Simulation summary

r2SCAN run on CoPtAl6 [P-6m2] finished: near-Fermi-level density of states (DOS, window half-width ≈ 0.2 eV) = 0.322 states/eV per atom
PBEsol run on GaAlRu₄La₄ [C2] finished: near-Fermi-level density of states (DOS, window half-width ≈ 0.2 eV) = 0.595 states/eV per atom
r2SCAN+rVV10 run on AgRh₅ [Cmmm] finished: near-Fermi-level density of states (DOS, window half-width ≈ 0.2 eV) = 1.642 states/eV per atom
PBEsol+D3 run on InGa2AuP4 [P-42m] finished: near-Fermi-level density of states (DOS, window half-width ≈ 0.2 eV) = 0.416 states/eV per atom
WC run on Pt₈TaZr [Cmmm], on the lattice of ZrTaAu8 finished: near-Fermi-level density of states (DOS, window half-width ≈ 0.2 eV) = 1.488 states/eV per atom
MS0 run on CTi2 [P-3m1], on the lattice of CV2 finished: near-Fermi-level density of states (DOS, window half-width ≈ 0.2 eV) = 0.534 states/eV per atom, mean Fermi speed = 3.262 10⁵ m/s
PBEsol run on TaVGe [I4/mmm] finished: near-Fermi-level density of states (DOS, window half-width ≈ 0.2 eV) = 0.855 states/eV per atom
HSE06 run on BaIn4Sb2 [C2/m], +1.5% shear strain between [001] and [010] finished: near-Fermi-level density of states (DOS, window half-width ≈ 0.2 eV) = 0.234 states/eV per atom
PBEsol run on HfSe [P63/mmc] finished: near-Fermi-level density of states (DOS, window half-width ≈ 0.2 eV) = 0.274 states/eV per atom, mean Fermi speed = 5.113 10⁵ m/s
HSE06 run on In₃Pd₂ [P6₃/mmc] (remark: doubtful) finished: near-Fermi-level density of states (DOS, window half-width ≈ 0.2 eV) = 0.330 states/eV per atom
LDA run on BiLi₃Se₄ [Cmmm] finished: near-Fermi-level density of states (DOS, window half-width ≈ 0.2 eV) = 0.240 states/eV per atom
revTPSS run on Cu3AsCl3 [Pm] finished: near-Fermi-level density of states (DOS, window half-width ≈ 0.2 eV) = 0.111 states/eV per atom
GW (G₀W₀@PBEsol) run on aluminium diboride [P6/mmm], -1% uniaxial strain along [1-100] finished: near-Fermi-level density of states (DOS, window half-width ≈ 0.2 eV) = 0.118 states/eV per atom
PBEsol run on ruthenium monophosphide [Immm] finished: near-Fermi-level density of states (DOS, window half-width ≈ 0.2 eV) = 0.462 states/eV per atom, mean Fermi speed = 5.102 10⁵ m/s, Voigt–Reuss–Hill shear modulus = 45.14 GPa, E_VRH = 126.9 GPa, Poisson's ratio (Voigt–Reuss–Hill average) = 0.406, isotropic aggregate VP = 5.896 km s⁻¹
AM05 run on La₅Se₄S [I4/mmm] finished: near-Fermi-level density of states (DOS, window half-width ≈ 0.2 eV) = 0.630 states/eV per atom
PBEsol run on Bi₃Ga₃Au₄ [P3m1] finished: near-Fermi-level density of states (DOS, window half-width ≈ 0.2 eV) = 0.389 states/eV per atom, Voigt–Reuss–Hill shear modulus = 12.52 GPa, E_VRH = 35.70 GPa, C11 = 103.6 GPa, C12 = 76.85 GPa, C13 = 66.42 GPa
PBEsol run on Ga₂Ir₃Sr [P6/mmm] (remark: doubtful) finished: near-Fermi-level density of states (DOS, window half-width ≈ 0.2 eV) = 0.511 states/eV per atom
OFR2 run on GaIn₄Sc₅ [P4/mmm] finished: near-Fermi-level density of states (DOS, window half-width ≈ 0.2 eV) = 0.877 states/eV per atom
rev-vdW-DF2 run on Nb₂Ta₂Ti₂C₃ [C2/m], +1.5% biaxial strain in the (001) plane finished: near-Fermi-level density of states (DOS, window half-width ≈ 0.2 eV) = 0.597 states/eV per atom, strain energy = 7.715 meV/atom, average in-plane normal stress (+ tensile, − compressive) = 5.434 GPa
TM run on Ni₃P₂ [P4̄m2], +1% uniaxial strain along [100] finished: near-Fermi-level density of states (DOS, window half-width ≈ 0.2 eV) = 0.758 states/eV per atom
MS-PBEl run on LaNi4Ga2Al [R-3m] finished: near-Fermi-level density of states (DOS, window half-width ≈ 0.2 eV) = 0.600 states/eV per atom
r2SCAN+SOC run on Ga₂AgPd [P4/mmm], on the lattice of PdCuGa2 finished: near-Fermi-level density of states (DOS, window half-width ≈ 0.2 eV) = 0.239 states/eV per atom, mean Fermi speed = 10.33 10⁵ m/s
r2SCAN-L run on Ta₂C₃ [Cmcm] finished: near-Fermi-level density of states (DOS, window half-width ≈ 0.2 eV) = 0.308 states/eV per atom
LDA run on In₂AgMnTe₄ [I4̄2m], -1.5% biaxial strain in the (001) plane finished: near-Fermi-level density of states (DOS, window half-width ≈ 0.2 eV) = 0.359 states/eV per atom, electron spin polarization in an energy window around EF = -73.08 %, max. atomic spin moment ms = 4.272 μ_B
HSE06 run on U3Si [I4/mcm] finished: near-Fermi-level density of states (DOS, window half-width ≈ 0.2 eV) = 1.009 states/eV per atom, E − E(Pm3̄m) = -48.23 meV/atom
PBEsol+SOC run on ZrNbC2 [P4/mmm], on the lattice of TiNbC2 finished: near-Fermi-level density of states (DOS, window half-width ≈ 0.2 eV) = 0.290 states/eV per atom, mean Fermi speed = 6.997 10⁵ m/s
AM05 run on Hg₄La₂Ba [Immm] finished: near-Fermi-level density of states (DOS, window half-width ≈ 0.2 eV) = 0.911 states/eV per atom
PBEsol run on mercury(I) iodide [P6₃mc], at 0.5 GPa (remark: doubtful) finished: near-Fermi-level density of states (DOS, window half-width ≈ 0.2 eV) = 0.417 states/eV per atom, mean Fermi speed = 3.533 10⁵ m/s
HSE06 run on BiLuLa₃Sb₃ [Amm2], +0.75% biaxial strain in the (001) plane finished: near-Fermi-level density of states (DOS, window half-width ≈ 0.2 eV) = 0.072 states/eV per atom
r2SCAN run on Ni₂Co₃Ti [Amm2], on the lattice of FeCo3Ni2 finished: near-Fermi-level density of states (DOS, window half-width ≈ 0.2 eV) = 0.846 states/eV per atom, electron spin polarization in an energy window around EF = -39.03 %, max. atomic spin moment ms = 1.760 μ_B
PBEsol run on TiNi4Au [F-43m], at 2.5 GPa finished: near-Fermi-level density of states (DOS, window half-width ≈ 0.2 eV) = 0.637 states/eV per atom
PBEsol run on Ta2W3Al2 [R-3m] finished: near-Fermi-level density of states (DOS, window half-width ≈ 0.2 eV) = 0.663 states/eV per atom, Voigt–Reuss–Hill shear modulus = 47.67 GPa, E_VRH = 133.2 GPa, C11 = 344.0 GPa, C12 = 172.3 GPa, C13 = 111.8 GPa